Task: estimate the r2SCAN molecular dynamics result for one impact of a neutral 6.8 eV Xe atom on bare Pt(111) slab (45° off-normal incidence, aimed along a line 0.89 Å from one top-layer Pt atom and 1.11 Å from another, substrate temperature 0 K, depths relative to the highest substrate atom, negative above it) (remark: one trajectory, not a mean).
Answer: ΔPE at 118.7 fs 3.35 eV, ΔPE at 141.7 fs 1.64 eV, ΔPE at 200.7 fs 1.83 eV, ΔPE at 229.4 fs 2.11 eV, ΔPE at 258.1 fs 1.85 eV and ΔPE at 315.9 fs 1.47 eV

Task: estimate the r2SCAN molecular dynamics result for the recoil ejection of Si from the surface of bare silicon (100) with p(2×2) dimer buckling (kick 25° from the outward normal at a random open azimuth to the Si atom, which has 3 Si-Si bonds to the surface and is outermost, 1.18 nm² cell at 0 K, one trajectory after a recoil of 9.555 eV).
Answer: ΔPE at 79.77 fs 6.34 eV and ΔPE at 104.48 fs 6.89 eV

Task: estimate the r2SCAN molecular dynamics result for one impact of a neutral 15 eV He atom on bare W(100) slab (normal incidence, impact parameters 1.86 and 1.99 Å to two top-layer W atoms, slab at 0 K, depth measured from the topmost host atom, positive inward) (remark: one trajectory, not a mean).
Answer: ΔPE at 0.5 fs 0.07 eV, ΔPE at 2.9 fs 0.22 eV, ΔPE at 5.4 fs 0.60 eV, ΔPE at 7.8 fs 1.39 eV, ΔPE at 10.4 fs 2.98 eV and ΔPE at 13.3 fs 5.51 eV